{"compound": "a-GaZnO (Ga:Zn = 5:1)", "system": "O atom (bonded to 3 Ga; 2.74 Å from the defect) at interstitial H (charge -1; as H on metal; nearest metals Ga at 1.7 Å, Ga at 1.9 Å, Ga at 2.7 Å, Ga at 3.3 Å and Ga at 3.4 Å)", "method": "LAK on r²SCAN geometries", "remark": "such values missed their lab check; a learned potential made the glass; usually not the lowest form at this charge", "quadrupole coupling C_Q of ¹⁷O [MHz]": 5.81}
{"compound": "amorphous In-Ga oxide (In:Ga = 1:5)", "system": "O atom (bonded to 2 In and 1 Ga at 1.92 to 2.05 Å), defect-free, quenched sample 7", "method": "HSE06 on r²SCAN geometries", "remark": "such values missed their lab check; a learned potential made the glass", "quadrupole coupling C_Q of ¹⁷O [MHz]": 6.07}
{"compound": "amorphous In-Ga-Zn oxide (In:Ga:Zn = 1:4:1)", "system": "O atom (bonded to 3 Ga; 3.19 Å from the defect) at an O vacancy holding one H (charge +1; as H on metal; the missing O was bonded to 1 In, 1 Ga and 1 Zn; nearest metals Ga at 1.9 Å, In at 2.2 Å, Zn at 2.2 Å, Ga at 3.4 Å and Ga at 3.6 Å)", "method": "HSE06 on r²SCAN geometries", "remark": "such values missed their lab check; a learned potential made the glass", "quadrupole coupling C_Q of ¹⁷O [MHz]": 6.22}
{"compound": "a-InZnO (In:Zn = 5:1)", "system": "O atom (bonded to 4 In; 3.83 Å from the defect) at interstitial H (charge -1; as H on metal; nearest metals In at 1.7 Å, In at 1.8 Å, In at 2.7 Å, Zn at 3.4 Å and Zn at 3.6 Å)", "method": "HSE06 on r²SCAN geometries", "remark": "such values missed their lab check; a learned potential made the glass; usually not the lowest form at this charge", "quadrupole coupling C_Q of ¹⁷O [MHz]": 2.72}
{"compound": "a-InGaO (In:Ga = 3:1)", "system": "O atom (bonded to 4 In; 2.73 Å from the defect) at an O vacancy (charge 0; the missing O was bonded to 3 In and 1 Ga; nearest metals In at 1.8 Å, In at 2.0 Å, Ga at 2.1 Å, In at 2.7 Å and Ga at 3.7 Å)", "method": "DFT-r2SCAN", "remark": "such values missed their lab check; a learned potential made the glass; it may ionize in a larger cell", "quadrupole coupling C_Q of ¹⁷O [MHz]": 6.87, "field-gradient asymmetry η": 0.42}
{"compound": "amorphous oxide with a metal composition of In:Ga:Zn = 4:1:1", "system": "O atom (bonded to 2 In and 1 Ga; 2.87 Å from the defect) at interstitial H (charge +1; as a hydroxyl; nearest metals In at 2.5 Å, In at 2.5 Å, In at 2.8 Å, In at 3.0 Å and In at 3.3 Å)", "method": "LAK on r²SCAN geometries", "remark": "such values missed their lab check; a learned potential made the glass", "quadrupole coupling C_Q of ¹⁷O [MHz]": 3.97}
{"compound": "a-InGaO (In:Ga = 2:1)", "system": "O atom (bonded to 3 In and 1 Ga at 1.82 to 2.56 Å), quenched, defect-free, sample ID 5", "method": "DFT-r2SCAN", "remark": "such values missed their lab check; a learned potential made the glass", "quadrupole coupling C_Q of ¹⁷O [MHz]": 3.65, "field-gradient asymmetry η": 0.56}
{"compound": "a-GaZnO (Ga:Zn = 1:5)", "system": "O atom (bonded to 1 Ga and 3 Zn; 3.51 Å from the defect) at interstitial H (charge -1; as a hydroxyl; nearest metals Ga at 2.4 Å, Zn at 2.6 Å, Zn at 2.7 Å, Zn at 2.8 Å and Zn at 2.8 Å)", "method": "HSE06 on r²SCAN geometries", "remark": "such values missed their lab check; a learned potential made the glass; metals trap two of the electrons, and in HSE06 such forms are almost never as stable as charge +1; includes a lasting rearrangement of the glass; the sign means little, as η is near 1", "quadrupole coupling C_Q of ¹⁷O [MHz]": -2.74}
{"compound": "amorphous oxide with a metal composition of In:Ga:Zn = 2:1:2", "system": "O atom (bonded to 1 In, 1 Ga and 1 Zn at 1.83 to 2.25 Å), quenched, defect-free, sample ID 7", "method": "HSE06 on r²SCAN geometries", "remark": "such values missed their lab check; a learned potential made the glass", "quadrupole coupling C_Q of ¹⁷O [MHz]": 6.04}
{"compound": "a-InZnO (In:Zn = 2:1)", "system": "O atom (bonded to 3 In at 2.05 to 2.16 Å), quenched, defect-free, sample ID 8", "method": "DFT-r2SCAN", "remark": "such values missed their lab check; a learned potential made the glass", "quadrupole coupling C_Q of ¹⁷O [MHz]": 6.03, "field-gradient asymmetry η": 0.23}
{"compound": "a-GaZnO (Ga:Zn = 1:1)", "system": "O atom (neighbours Ga at 1.83 Å (which has 4 O), Ga at 1.87 Å (4 O), Zn at 1.93 Å (3 O); 2.88 Å from the defect) at an O vacancy holding two H (charge 0; as two H on metals; the missing O was bonded to 2 Ga and 1 Zn; nearest metals Ga at 1.8 Å, Ga at 2.1 Å, Zn at 2.1 Å, Ga at 3.5 Å and Zn at 3.7 Å)", "method": "HSE06 on r²SCAN geometries", "remark": "such values missed their lab check; a learned potential made the glass", "quadrupole coupling C_Q of ¹⁷O [MHz]": 5.59, "field-gradient asymmetry η": 0.12}
{"compound": "amorphous oxide with a metal composition of In:Ga:Zn = 2:3:1", "system": "O atom (bonded to 2 In and 1 Ga at 1.84 to 2.12 Å), quenched, defect-free, sample ID 8", "method": "HSE06 on r²SCAN geometries", "remark": "such values missed their lab check; a learned potential made the glass", "quadrupole coupling C_Q of ¹⁷O [MHz]": 5.40}